Simulation summary

Calculations on one Ta atom adsorbed on 2% biaxially tensile-strained free-standing pristine monolayer 1H-MoS2 with HSE06+rVV10 on r²SCAN+rVV10 geometries (remark: not checked against measurements; a lower state that displaces an atom of the sheet isn't counted) yield a trans-sheet penetration energy barrier measured from the deepest adsorption or binding site of 1.20 eV.
With rev-vdW-DF2 on r²SCAN+rVV10 geometries, we obtain for Sc single atom on defective free-standing 1H-MoTe2 monolayer with one missing Mo atom (remark: not checked against measurements; leaving the opening costs more) a trans-sheet penetration energy barrier measured from the deepest adsorption or binding site of 4.39 eV.
With r²SCAN+rVV10, we obtain for a single oxygen atom on a pristine suspended single-layer 1H-WSe2 membrane (remark: r2SCAN+rVV10 missed the one such barrier measured; a lower site may be missing; the highest hop lies on one face, not in the crossing) an E_pen from the most stable site of 2.33 eV.
Calculations on V adatom on free-standing 1L 1H-MoTe2 with one top-face Te atom exchanged for O with HSE06+rVV10 on r²SCAN+rVV10 geometries (remark: not checked against measurements) yield a trans-sheet penetration energy barrier measured from the deepest adsorption or binding site of 2.68 eV.
Calculations on Ga (single atom) / free-standing pristine 1L 1H-WSe2 with rev-vdW-DF2 on r²SCAN+rVV10 geometries (remark: not checked against measurements) yield a trans-sheet penetration energy barrier measured from the deepest adsorption or binding site of 3.92 eV.
Calculations on Sb (single atom) / free-standing pristine 1L InSe with r²SCAN+rVV10 (remark: not checked against measurements; assumes that the spin changes freely) yield a trans-sheet penetration energy barrier measured from the deepest adsorption or binding site of 1.30 eV.
With HSE06+rVV10 on r²SCAN+rVV10 geometries, we obtain for Sr (single atom) / free-standing pristine 1L 1H-MoS2 (remark: not checked against measurements; assumes that the spin changes freely) a trans-sheet penetration energy barrier measured from the deepest adsorption or binding site of 8.39 eV.
With RPBE on r²SCAN+rVV10 geometries, we obtain for one hafnium atom on an unsupported 1H-MoSe2 monolayer with two neighbouring columns of selenium removed (remark: not checked against measurements; leaving the opening costs more; at its deepest site the atom has taken the place of one Mo, which it pushed off) a trans-sheet penetration energy barrier measured from the deepest adsorption or binding site of 1.17 eV.
Calculations on Zr single atom + V_Se(top) in free-standing InSe monolayer with rev-vdW-DF2 on r²SCAN+rVV10 geometries (remark: not checked against measurements; leaving the opening costs more) yield a trans-sheet penetration energy barrier measured from the deepest adsorption or binding site of 1.58 eV.
With r²SCAN+rVV10, we obtain for Hf single atom + V_Se(top) in free-standing GaSe monolayer (remark: not checked against measurements; the highest hop lies on one face, not in the crossing; assumes that the spin changes freely; leaving the opening costs more; a lower state that displaces an atom of the sheet isn't counted) a trans-sheet penetration energy barrier measured from the deepest adsorption or binding site of 2.40 eV.